{"compound": "AlBiO3", "space_group": "C2/m, #12", "system": "biaxial ε∥ = +2%, (001) plane", "method": "DFT-r2SCAN", "photon energy at which the absorption coefficient reaches 10 μm⁻¹ [eV]": 3.773, "reflectivity at 589 nm [%]": 16.16, "refractive index n (λ = 589 nm)": 2.344, "k (589 nm)": 0.000, "refractive index n (λ = 193 nm)": 2.034, "k (193 nm)": 1.422}
{"compound": "SbN9", "space_group": "R-3, #148", "system": "at a pressure of 0.5 GPa", "method": "HSE12s", "photon energy at which the absorption coefficient reaches 10 μm⁻¹ [eV]": 4.594, "reflectivity at 589 nm [%]": 14.02, "refractive index n (λ = 589 nm)": 2.197, "k (589 nm)": 0.000, "refractive index n (λ = 193 nm)": 2.055, "k (193 nm)": 1.244}
{"compound": "InGaB2N4", "space_group": "P3m1, #156", "method": "HSE03", "photon energy at which the absorption coefficient reaches 10 μm⁻¹ [eV]": 3.953, "reflectivity at 589 nm [%]": 17.62, "refractive index n (λ = 589 nm)": 2.427, "k (589 nm)": 0.202, "refractive index n (λ = 193 nm)": 2.634, "k (193 nm)": 0.631}
{"compound": "NiAs-type BaO", "space_group": "P63/mmc", "system": "-2.4% biaxial strain in the (11-20) plane", "method": "DFT (LDA)", "photon energy at which the absorption coefficient reaches 10 μm⁻¹ [eV]": 3.603, "reflectivity at 589 nm [%]": 16.37, "refractive index n (λ = 589 nm)": 2.359, "k (589 nm)": 0.000, "refractive index n (λ = 193 nm)": 2.276, "k (193 nm)": 1.313, "measured": "unstrained BaO (Fm-3m): refractive index = 1.98 (at 589.3 nm, 293 K)"}
{"compound": "PbSrSbBr", "space_group": "R3m, #160", "method": "SCAN", "photon energy at which the absorption coefficient reaches 10 μm⁻¹ [eV]": 1.772, "reflectivity at 589 nm [%]": 33.74, "refractive index n (λ = 589 nm)": 3.601, "k (589 nm)": 0.755, "refractive index n (λ = 193 nm)": 0.887, "k (193 nm)": 1.244}
{"compound": "MgGa2Te4", "space_group": "Ama2, #40", "method": "HSE12", "photon energy at which the absorption coefficient reaches 10 μm⁻¹ [eV]": 2.598, "reflectivity at 589 nm [%]": 26.23, "refractive index n (λ = 589 nm)": 3.094, "k (589 nm)": 0.127, "refractive index n (λ = 193 nm)": 2.026, "k (193 nm)": 2.418}
{"compound": "Hf3ZrSe8", "space_group": "R-3m, #166", "method": "DFT (LDA)", "photon energy at which the absorption coefficient reaches 10 μm⁻¹ [eV]": 1.409, "reflectivity at 589 nm [%]": 55.12, "refractive index n (λ = 589 nm)": 2.742, "k (589 nm)": 3.230, "refractive index n (λ = 193 nm)": 1.847, "k (193 nm)": 2.067}
{"compound": "SrTaNO2", "space_group": "Pmc21, #26", "system": "[010] axis strained uniaxially by +1%", "method": "DFT-HSE06", "photon energy at which the absorption coefficient reaches 10 μm⁻¹ [eV]": 3.950, "reflectivity at 589 nm [%]": 16.84, "refractive index n (λ = 589 nm)": 2.392, "k (589 nm)": 0.000, "refractive index n (λ = 193 nm)": 2.244, "k (193 nm)": 0.963}